Simulation summary

r²SCAN+U gives YIn11Mo12O48 in Cmmm a formation energy per atom of -2.03 eV atom⁻¹.